Compound	Symmetry	System	Functional	Remark	Result
amorphous In-Ga-O with In:Ga = 3:1	-	In atom (with a share of the trapped electrons; neighbours O at 2.14, 2.16, 2.33 and 2.48 Å; nearest metal In at 2.90 Å; 4.56 Å from the defect) at interstitial H (charge -1; as a hydroxyl; nearest metals Ga at 2.4 Å, In at 2.4 Å, In at 2.5 Å, In at 2.7 Å and In at 3.5 Å)	HSE06 ΔSCF on r2SCAN geometries	not checked against measurements; a learned potential made the glass; metals trap two of the electrons, and in HSE06 such forms are almost never as stable as charge +1; includes a lasting rearrangement of the glass; without the cell's charged background, about 0.2 eV higher per unit of positive charge	core-level In 3d binding-energy shift (relative to its element's mean in the defect-free film) -0.16 eV
amorphous In2O3	-	In atom (with a share of the trapped electrons; neighbours O at 2.06, 2.24, 2.24 and 2.38 Å; nearest metal In at 3.19 Å; 3.72 Å from the defect) at interstitial H (charge -1; as a hydroxyl; nearest metals In at 2.6 Å, In at 2.7 Å, In at 2.7 Å, In at 2.8 Å and In at 2.9 Å)	HSE06 ΔSCF on r2SCAN geometries	not checked against measurements; a learned potential made the glass; it may ionize in a larger cell; metals trap two of the electrons, and in HSE06 such forms are almost never as stable as charge +1; includes a lasting rearrangement of the glass; without the cell's charged background, about 0.2 eV higher per unit of positive charge	core-level In 3d binding-energy shift (relative to its element's mean in the defect-free film) -0.57 eV
amorphous oxide with a metal composition of In:Ga:Zn = 10:1:1	-	In atom (with a share of the trapped electrons; neighbours O at 2.16, 2.18 and 2.19 Å; nearest metal In at 3.20 Å; 1.82 Å from the defect) at an O vacancy (charge 0; the missing O was bonded to 4 In; nearest metals In at 1.8 Å, In at 2.0 Å, In at 2.4 Å, In at 2.7 Å and In at 3.9 Å)	r2SCAN ΔSCF	not checked against measurements; a learned potential made the glass	core-level In 3d binding-energy shift (relative to its element's mean in the defect-free film) -0.28 eV
a-Al₂O₃ on a-In₃GaZn₂O₈	-	In atom (bonded to 5 O at 2.06 to 2.31 Å and 1 F at 2.27 Å; bonded to the added F; 6.6 Å into the amorphous In3GaZn2O8 from the other interface) at an O vacancy with added 2 F (charge 0; 6.6 Å into the amorphous In3GaZn2O8 from the interface) in a stack	PBEsol ΔSCF on HSE06 geometries	atoms' shifts narrowly missed their lab check; one small model of the interface; includes a wider rearrangement of the stack	core-level In 3d binding-energy shift (relative to the same atom without the defect) 0.37 eV; initial-state part of the In 3d shift (relative to the same atom without the defect) 0.31 eV; final-state (screening) part of the In 3d shift (relative to the same atom without the defect) 0.06 eV
amorphous oxide with a metal composition of In:Ga:Zn = 4:1:1	-	In atom (neighbours O at 2.17, 2.21, 2.24, 2.25 and 2.26 Å; H at 1.85 Å; nearest metal Ga at 3.20 Å; 1.85 Å from the defect) at an O vacancy with one H 3.7 Å away (charge -1; as H on metal; the missing O was bonded to 4 In; the metals nearest to the vacant site are Ga at 1.7 Å, In at 1.7 Å, In at 1.8 Å, In at 3.2 Å and Zn at 3.6 Å)	LAK ΔSCF on r2SCAN geometries	not checked against measurements; a learned potential made the glass; it may ionize in a larger cell; metals trap two of the electrons, and in HSE06 such forms are almost never as stable as charge +1; without the cell's charged background, about 0.2 eV higher per unit of positive charge	core-level In 3d binding-energy shift (relative to its element's mean in the defect-free film) -0.06 eV
amorphous oxide with a metal composition of In:Ga:Zn = 2:3:1	-	In atom (neighbours O at 2.11, 2.12, 2.17, 2.27 and 2.30 Å; H at 1.98 Å; nearest metal In at 3.18 Å; 1.97 Å from the defect) at an O vacancy holding one H (charge +1; as H on metal; the missing O was bonded to 3 In; nearest metals In at 2.0 Å, In at 2.1 Å, In at 2.4 Å, Ga at 3.1 Å and Zn at 3.3 Å)	LAK ΔSCF on r2SCAN geometries	not checked against measurements; a learned potential made the glass; without the cell's charged background, about 0.2 eV higher per unit of positive charge	core-level In 3d binding-energy shift (relative to its element's mean in the defect-free film) -0.01 eV
amorphous In-Zn-O with In:Zn = 2:1	-	In atom (with a share of the trapped electrons; neighbours O at 2.14, 2.16, 2.21 and 2.62 Å; nearest metal Zn at 2.65 Å; 3.39 Å from the defect) at interstitial H (charge -1; as a hydroxyl; nearest metals Zn at 2.4 Å, Zn at 2.6 Å, In at 2.7 Å, In at 2.8 Å and In at 2.8 Å)	HSE06 ΔSCF on r2SCAN geometries	not checked against measurements; a learned potential made the glass; it may ionize in a larger cell; metals trap two of the electrons, and in HSE06 such forms are almost never as stable as charge +1; without the cell's charged background, about 0.2 eV higher per unit of positive charge	core-level In 3d binding-energy shift (relative to its element's mean in the defect-free film) -0.53 eV
monoclinic HfO2	P21/c	In on Hf's site next to Mg on Hf's site, charge -1, atom: In with 6 O at 2.09 to 2.32 Å, part of the defect	r2SCAN ΔSCF	such values missed their lab check, which had only other elements	core-level In 3d binding-energy shift (relative to In on Hf's site at charge -1) 0.27 eV; initial-state part of the In 3d shift (relative to In on Hf's site at charge -1) 0.30 eV; final-state (screening) part of the In 3d shift (relative to In on Hf's site at charge -1) -0.03 eV